Calculated properties

PET-OMat-S (machine-learned potential) run on orthorhombic CsYLuBr7 (space group Amm2, #38) finished: formation energy = -1.99 eV atom⁻¹
TM run on BaScSi (space group P4/nmm) (remark: doubtful: it includes the strain energy of another functional's geometry) finished: formation energy = -0.53 eV atom⁻¹
PBEsol run on cubic Hf4Ag3AuCu16 (space group P-43m, #215) finished: formation energy = -0.20 eV atom⁻¹
LDA run on monoclinic MoVS3Se (space group Pm, #6) (remark: doubtful: it includes the strain energy of another functional's geometry) finished: formation energy = -0.97 eV atom⁻¹
MACE-MPA-0 (machine-learned potential) run on trigonal Zn4Ge4TeSe3 (space group P3m1, #156) finished: formation energy = -0.02 eV atom⁻¹
WC run on monoclinic Hf3ZrSi8 (space group Cm, #8) (remark: doubtful: it includes the strain energy of another functional's geometry) finished: formation energy = -0.66 eV atom⁻¹
LDA run on Cu3AuInSb (space group R3m) (remark: doubtful: it includes the strain energy of another functional's geometry) finished: formation energy = 0.07 eV atom⁻¹
PET-OMat-S (machine-learned potential) run on EuHBr (space group P4/nmm) finished: formation energy = -1.44 eV atom⁻¹
r2SCAN run on rhombohedral In3GaP2Sb2 (space group R3m, #160) finished: formation energy = -0.28 eV atom⁻¹
r2SCAN run on orthorhombic SrZn (space group Pnma, #62) finished: formation energy = -0.20 eV atom⁻¹
MACE-MPA-0 (machine-learned potential) run on monoclinic La5P4Sb (space group C2/m, #12) finished: formation energy = -1.51 eV atom⁻¹
vdW-DF2 run on orthorhombic Y4PtCu3 (space group Pmm2, #25) finished: formation energy = -0.65 eV atom⁻¹
PBEsol run on monoclinic Cd2Hg8Se3S5Te2 (space group C2, #5) finished: formation energy = -0.25 eV atom⁻¹
r2SCAN run on LaVO4 (space group P4/nbm) finished: formation energy = -3.22 eV atom⁻¹
r2SCAN+SOC run on trigonal TaWC (space group P-3m1, #164) finished: formation energy = -0.36 eV atom⁻¹
MACE-MPA-0 (machine-learned potential) run on orthorhombic dicobalt germanide (Co2Ge) (space group Pnma, #62) finished: formation energy = -0.15 eV atom⁻¹